Simulation summary

CSi2N4 in P21/m by MACE-MPA-0 (machine-learned potential) (remark: without LO-TO splitting) => highest zone-center phonon 946 cm-1